Calculated properties

| Formula | Case | Functional | Remark | Average charge from Bader analysis for surface H₂O not attached to any cation [e] |
|---|---|---|---|---|
| substrate-free HfO₂ film 6 cation layers thick, cut parallel to the (100) plane of the antipolar Pbca crystal | indices for (a, b, c) = (10.0, 5.2, 5.0) Å, 4 H₂O(ads) per 26 Å² on each side | r²SCAN+rVV10 | not checked against measurements | 0.00 |